Computed values

## Ta-doped ZnO (P63mc, 1.39% of Zn sites substituted, 5.9×10²⁰ cm⁻³), periodic array of neutral dopants, at the undoped r2SCAN lattice, a competing form, site symmetry m
r²SCAN results
remark: not checked against measurements
energy above the most stable configuration (3m site symmetry): 0.19 eV
average Ta nearest-neighbor distance: 1.875 Å
shortest nearest-neighbour bond length at the tantalum atom: 1.870 Å
longest bond length around Ta: 1.877 Å
distance of Ta from the ideal lattice position: 0.11 Å

## GaSb:Y (F-43m, N_Y = 5.5×10²⁰ cm⁻³, 3.12% of Ga sites), periodic array of neutral dopants, at the undoped r2SCAN+rVV10 lattice, a competing form, site symmetry -43m
r²SCAN results
remark: not checked against measurements
energy above the most stable configuration (3m site symmetry): 0.09 eV
average Y nearest-neighbor distance: 2.909 Å
distance of Y from the ideal lattice position: 0.00 Å